formula  space group  theory  result
Rb2BeSiSe4  Fddd  r2SCAN+rVV10  average atomic basin volume of rubidium from Bader analysis 29.5 Å³; average atomic basin volume of beryllium from Bader analysis 2.4 Å³; average atomic basin volume of silicon from Bader analysis 7.9 Å³; average atomic basin volume of selenium from Bader analysis 40.4 Å³
hexagonal AuC2GaNb4  No. 187  r²SCAN  average atomic basin volume of niobium from Bader analysis 13.3 Å³; average atomic basin volume of gold from Bader analysis 22.6 Å³; average atomic basin volume of gallium from Bader analysis 19.6 Å³; average atomic basin volume of carbon from Bader analysis 11.2 Å³
tetragonal NbSb2Si2Ti  No. 99  r²SCAN  average atomic basin volume of titanium from Bader analysis 10.5 Å³; average atomic basin volume of niobium from Bader analysis 14.9 Å³; average atomic basin volume of silicon from Bader analysis 17.2 Å³; average atomic basin volume of antimony from Bader analysis 24.3 Å³
K3NaFeCl6  C2/c  r2SCAN+U+rVV10  average atomic basin volume of potassium from Bader analysis 20.5 Å³; average atomic basin volume of sodium from Bader analysis 9.4 Å³; average atomic basin volume of iron from Bader analysis 10.9 Å³; average atomic basin volume of chlorine from Bader analysis 32.3 Å³
hexagonal CaGa4In  No. 191  r²SCAN  average atomic basin volume of calcium from Bader analysis 14.4 Å³; average atomic basin volume of indium from Bader analysis 21.5 Å³; average atomic basin volume of gallium from Bader analysis 21.9 Å³
rhombohedral CaIn4O8Sc  No. 160  r²SCAN  average atomic basin volume of calcium from Bader analysis 13.5 Å³; average atomic basin volume of scandium from Bader analysis 8.6 Å³; average atomic basin volume of indium from Bader analysis 13.9 Å³; average atomic basin volume of oxygen from Bader analysis 14.9 Å³
Ca2LuBiO6  P21/c  r²SCAN  average atomic basin volume of calcium from Bader analysis 12.0 Å³; average atomic basin volume of lutetium from Bader analysis 11.6 Å³; average atomic basin volume of bismuth from Bader analysis 12.3 Å³; average atomic basin volume of oxygen from Bader analysis 14.5 Å³
trigonal As2LaNi2Zr  No. 164  r²SCAN  average atomic basin volume of lanthanum from Bader analysis 21.8 Å³; average atomic basin volume of zirconium from Bader analysis 14.1 Å³; average atomic basin volume of nickel from Bader analysis 15.2 Å³; average atomic basin volume of arsenic from Bader analysis 21.5 Å³